First-principles data

AgBi3S5 in C2/m, +1.5% biaxial strain in the (100) plane; DFT (r2SCAN); hole mass (harmonic mean over directions): 0.785 m_e; energy relative to the unstrained cell: 2.118 meV/atom; mean in-plane stress, positive in tension: 0.922 GPa